Task: estimate the GGA-PBE result for a slab model of the (010) surface of HfZrO4 (approximately 7 Å in thickness, {100}-oriented in the parent tetragonal frame, selenium in place of the outermost oxygen).
Answer: electron affinity (EA) 4.2 eV

Q: What does HSE06@PBE give for a neutral native N interstitial (N_i) in tetragonal GeSi5N8 [I-4, no. 82] (28-atom supercell)?
A: The computed largest E_g near the Fermi energy is 1.645 eV, the computed occupied-unoccupied gap is 1.581 eV, the total magnetic moment per cell is 1 μ_B and the largest local magnetic moment (spin contribution) is 0.185 μ_B.

Q: What does r²SCAN give for a (1 0 0)-oriented tetragonal ZrSiSe surface [P4/nmm, no. 129] (slab thickness = 7.2 Å)?
A: The γ_surf is 1.6 J/m^2.

Task: estimate the HSE06@PBE result for the (110) surface of Ge2N2O [Cmc21] (19.7 Å film).
Answer: computed smallest valence-to-conduction band gap at the same k-point 3.569 eV

Q: What does GGA-PBEsol give for the (010) surface of In2GaN2As [Imm2] (5.6 Å film)?
A: The density of states N(E) averaged over approximately E_F ± 0.2 eV is 0.196 states/eV per atom.

Task: estimate the r²SCAN result for a (0 1 0)-oriented monoclinic KO3Cl surface (slab thickness = 8.4 Å).
Answer: electron affinity (EA) 1.2 eV

Q: What does GGA-PBEsol give for the (101) surface of MoCo [P4/mmm] (4.3 Å film)?
A: The γ_surf is 2.8 J/m^2.

Task: estimate the HSE result for a (0 1 0)-oriented monoclinic MgCdZn2S4 surface [Cm, no. 8] (slab thickness = 5.9 Å).
Answer: ionization energy 6.8 eV

Q: What does SevenNet-0 (machine-learned potential) give for the (11-20) surface of ilmenite NaBiO3 [R-3] (11.2 Å film)?
A: The γ_surf is 0.8 J/m^2.

Q: What does r2SCAN+rVV10 give for a neutral H interstitial defect (H_i) in rhombohedral Al2AsSb [R3m, no. 160] (28-atom cell, chemical potentials of the pure elements) (remark: doubtful: it includes the strain energy of another functional's geometry)?
A: The defect formation energy is 1.5 eV.

Task: estimate the r²SCAN result for the neutral Al vacancy (V_Al) (site 2 of 2) in trigonal Al5GaN6 [P31m, no. 157] (36-atom supercell).
Answer: total magnetic moment per cell 3 μ_B and largest local magnetic moment (spin contribution) 0.474 μ_B

Task: estimate the GGA-PBEsol result for a (11-20)-oriented rhombohedral Al5P3As2 surface [R3m, no. 160] (slab thickness = 7.9 Å).
Answer: ionization energy 5.6 eV